Task: estimate the GGA-PBEsol result for TaNbSi2C4 (P3m1).
Answer: formation energy 0.03 eV per atom

Q: What does optB88-vdW give for Mo2Ag2Cu (I4mm)?
A: The computed band gap is 0.00 eV.

Task: estimate the PET-OMAD-S (machine-learned potential) result for Mo2IrNi (P4/mmm).
Answer: shear modulus (Hill average) 133.5 GPa, Young's modulus (Hill average) 344.0 GPa, elastic constant C11 372.4 GPa, elastic constant C12 235.9 GPa, elastic constant C13 193.5 GPa and elastic constant C33 452.0 GPa

Q: What does PET-MAD-S 1.6 (machine-learned potential) give for ZrMoN2 (Pmmn)?
A: The formation energy is -1.08 eV per atom.

Q: What does HSE give for orthorhombic potassium niobium oxide?
A: The computed band gap is 3.32 eV.

Q: What does HSE give for CoPtH6 (R-3)?
A: The density of states within about 0.2 eV of the Fermi level is 0.062 states/eV per atom, the spin polarisation near the Fermi level is 100 %, the shear modulus (Hill average) is 33.31 GPa, the Young's modulus (Hill average) is 81.43 GPa, the elastic constant C11 is 88.80 GPa and the elastic constant C12 is 17.16 GPa.

Q: What does r²SCAN give for Li3LuBr6 (R3) (remark: doubtful)?
A: The electron effective mass is 1.70 electron masses.

Task: estimate the AM05 result for Mg3GaN (Pm-3m) (remark: without LO-TO splitting).
Answer: highest zone-center phonon 496 cm⁻¹